Calculations on CsLaIn2I6 in R3, #146 with PET-OMat-S (machine-learned potential) yield a VRH shear modulus G of 2.10 GPa, a Hill-averaged Young's modulus of 5.81 GPa, a C11 of 11.33 GPa, a C12 of 8.68 GPa, a C13 of 6.61 GPa and a C33 of 10.43 GPa.
With hybrid DFT (HSE06), we obtain for Li2CdSiTe4 in I-42m, #121 a VRH shear modulus G of 12.76 GPa, a Hill-averaged Young's modulus of 33.39 GPa, a C11 of 44.48 GPa, a C12 of 27.96 GPa, a C13 of 21.17 GPa and a C33 of 36.14 GPa.